First-principles data

We ran r²SCAN+SOC on ScCo2Al [Pmma] and found that its μ_orb of Sc (spins ∥ b) is -0.019 μB, its μ_orb of Al (spins ∥ b) is -0.002 μB, its orbital moment of Sc for a-axis magnetisation is -0.011 μB and its orbital moment of Al for a-axis magnetisation is -0.003 μB.
When HfCoRhCu [Pmmm, No. 47] is calculated with r²SCAN+SOC, the orbital moment of Hf for a-axis magnetisation is -0.011 μB and the μ_orb of Hf (spins ∥ b) is -0.013 μB.